Computed values

HfO₂ (polar orthorhombic, No. 29) doped with Al and Mo on 12.5% and 6.25% of the cation sites respectively, stress-free, one quasi-random Hf26Al4Mo2O64 cell by PBEsol (remark: not checked against measurements; uncertain, as one strain is very soft) -> K_VRH 156 GPa, arithmetic mean of the Voigt and Reuss shear moduli 80 GPa
tetragonal (P42/nmc) Hf0.5Zr0.5O2 with Ca on 3.12% of the cation sites and W on 3.12% of the cation sites, stress-free, one quasi-random Hf15Zr15CaWO64 cell by r²SCAN+rVV10 (remark: not checked against measurements) -> K_VRH 193 GPa, arithmetic mean of the Voigt and Reuss shear moduli 55 GPa